DFT results

Al(CH3)2F* -> Al(CH3)2* + F* on γ-TiAl(110) with Al termination | rev-vdW-DF2 | d(Al–F) at the transition state for the bond being cleaved 3.66 Å | TS imaginary mode frequency with a frozen slab (absolute value) 60 cm-1 | net QTAIM charge on the adsorbate in the transition state -1.38 e | zero-point vibrational energy correction to the forward reaction barrier -0.01 eV